DFT results

YLuSi₂O₇ (C2), +1.6% axial strain in the [001] direction / TPSS / CBM effective mass 0.47 mₑ
Ba3ZrTi2O9 (Amm2), +2% biaxial strain in the (100) plane / WC / CBM effective mass 0.84 mₑ
In₄GaP₄As (Cm), biaxially strained by +2% in the (001) plane, cell otherwise fixed / DFT-PBEsol (remark: doubtful: the gap is so narrow that the bands may be inverted) / CBM effective mass 0.02 mₑ
lead titanium hafnium oxide Pb₂TiHfO₆ (Pmm2), biaxially strained by -3% in the (001) plane, cell otherwise fixed / DFT (LDA) (remark: doubtful) / CBM effective mass 0.90 mₑ